Calculated properties

KNaCeCl6 (potassium sodium cerium chloride) [Cm] was studied in PBEsol, where its average distance from the Ce site to its 6 nearest neighbors equals 2.608 Å.